First-principles data

| Compound | Space group | System | Method | Remark | Result |
|---|---|---|---|---|---|
| aqueous reaction between the OH⁻ anion and Si(OH)F2-F that breaks the Si–F bond | - | microsolvated by 3 extra waters, 1 mol/L etchant, associative route | ωB97M-V/C-PCM//B3LYP-D4 | this method missed its lab check | Gibbs energy of the reactant complex relative to the separated reactants (25 °C) -54.6 kJ/mol; Gibbs energy of the first transition state relative to the separated reactants (Si-O forms and 2 H transfers, 25 °C) -6.8 kJ/mol; Gibbs energy of the intermediate relative to the separated reactants (adduct, 25 °C) -81.0 kJ/mol; Gibbs energy of the second transition state relative to the separated reactants (Si-F breaks, 25 °C) -45.7 kJ/mol; Gibbs energy of the product complex relative to the separated reactants (25 °C) -67.5 kJ/mol |
| WSi2 | I4/mmm, #139 | (101) facet, outer planes as cut: W/Si/Si/W at depths of 0.0/1.0/2.0/3.0 Å, axes: 3.2 × 3.2 × 7.9 Å | r2SCAN+rVV10//rev-vdW-DF2 | not checked against measurements | surface energy (at mid-range chemical potentials) 4.53 J/m² |
| reaction SiF* + H* → HF* + Si* on Si-terminated C54-TiSi2(111) | - | - | optB88-vdW//rev-vdW-DF2 | the same calculation in rev-vdW-DF2 missed its lab check; a lower path, on which other bonds change too, may exist | activation barrier from the separately adsorbed reactants 1.72 eV |
| gaseous InMe2(PH3) | - | name: dimethyl(phosphine)indium | ωB97M-V//ωB97X-D3(BJ) | - | In 5p share of the extra electron's orbital in the fragmented anion 35 %; In 5s share of the extra electron's orbital in the fragmented anion 32 %; C 2p share of the extra electron's orbital in the fragmented anion 19 %; H 1s share of the extra electron's orbital in the fragmented anion 5 %; C 2s share of the extra electron's orbital in the fragmented anion 4 %; share of the extra electron's orbital in the fragmented anion that lies outside the free atoms' occupied shells 6 % |
| wz-GaN:Ca,Si with 12.5% Ca and 12.5% Si as percentages of all cation sites | - | fully relaxed, single Ga36Ca6Si6N48 SQS, single domain | r2SCAN | not checked against measurements | piezoelectric constant e33 0.79 C/m²; piezoelectric constant e31 -0.33 C/m²; piezoelectric constant e15 -0.30 C/m²; piezoelectric constant e31,f of a clamped film -0.58 C/m² |
| splitting of the silicon model compound Si(OH)3-SiH3 at the Si-Si bond by NH3 in water | - | 1 M etchant, 3 more waters treated explicitly, associative channel, distinct from the lowest-lying path found | r2SCAN-D4/SMD//B3LYP-D4 | this method missed its lab check | Gibbs energy barrier at 25 °C (largest rise from the reactants or any minimum reached first) 96.6 kJ/mol |
| gas-phase dissociative ionization e⁻ + Mo(PhEt)(CO)2 → Mo(PhEt)(CO)⁺ + CO + 2 e⁻ | - | PhEt: ethylbenzene | ωB97M-V//ωB97X-D3(BJ) | not checked against measurements; far from the other functionals | thermochemical threshold energy at 0 K 8.00 eV |
| cubic GaAs | - | point defect H(i), charge 0, spin 1/2, about C3v symmetry, nucleus: Ga with 4 As at 2.44 to 2.46 Å, 5.86 Å from the atom with the most spin, mean of 3 alike | HSE06 | this charge is never the stable one; the isotropic part lacks core polarization | principal ⁶⁹Ga hyperfine value (smallest in size) 88.1 MHz; principal ⁶⁹Ga hyperfine value (middle in size) 88.4 MHz; principal ⁶⁹Ga hyperfine value (largest in size) 97.1 MHz |
| amorphous InGaZnO_x (In/Ga/Zn molar ratio 1/2/1) | - | O atom (bonded to 2 Ga and 1 Zn; 2.52 Å from the defect) at interstitial H (charge -1; as a hydroxyl; nearest metals Ga at 2.3 Å, Zn at 2.3 Å, In at 2.6 Å, Ga at 2.8 Å and Ga at 3.0 Å) | r2SCAN | such values missed their lab check; a learned potential made the glass; it may ionize in a larger cell; metals trap two of the electrons, and in HSE06 such forms are almost never as stable as charge +1 | quadrupole coupling C_Q of ¹⁷O 5.73 MHz; field-gradient asymmetry η 0.41 |
| bare NiSi(010), in the setting Pnma, whose b is the shortest axis | - | reaction HfCl4 → HfCl3* + Cl* (with further changes of bonds), 1.13 nm² cell, gas at 10 Pa | transition-state theory on r2SCAN+rVV10 | this method missed its lab check on sticking probabilities; includes a rearrangement of the surface; the slab has a lower form | Arrhenius activation energy of the reaction from the adsorbed state (250 °C) 0.49 eV; log10 of the prefactor of the reaction from the adsorbed state in s⁻¹ (250 °C) 13.2; log10 of the rate constant of the reaction from the adsorbed state in s⁻¹ (250 °C) 8.5; log10 of the forward rate per site in s⁻¹, ignoring the reverse reaction (250 °C) 4.1 |
| antipolar Pbca phase of HfO2 with 6.25% cation-site V and 3.12% anion-site N substitution | - | stress-free, Hf30V2O62N2 SQS supercell, one configuration | r2SCAN | not checked against measurements | shortest edge of the pseudocubic cell 4.989 Å; middle edge of the pseudocubic cell 5.052 Å; longest edge of the pseudocubic cell 5.213 Å |
| antipolar orthorhombic (Pbca) HfO2 | - | clamped to the polar phase's (001) plane at +1% biaxial strain, in its own lowest orientation | PBEsol | not checked against measurements | energy relative to the polar Pca21 film -19.3 meV per formula unit |